bare W(110) vs. amorphous Si₃N₄ (4.3 nm⁻² NH₂, 4.3 nm⁻² NH), initial uptake of dichlorobis(cyclopentadienyl)hafnium after the inhibitor bis(dimethylamino)dimethylsilane (100 Pa; a layer with a one-molecule gap in each cell wherever it stays), precursor gas at 10 Pa by transition-state theory on r²SCAN+rVV10 (no better than guessing on published processes) (remark: this method missed its lab check on sticking probabilities; first steps on ideal surfaces, not a film's selectivity; one patch of a glass that a learned potential made; the reference surface relaxed to a lower form; the slab has a lower form; this approach missed its lab check on selectivity; uptake on W(110) may be too high) => log10 of the W(110)/Si₃N₄ uptake rate ratio at 150 °C 8.2, log10 of the W(110)/Si₃N₄ uptake rate ratio at 250 °C 7.2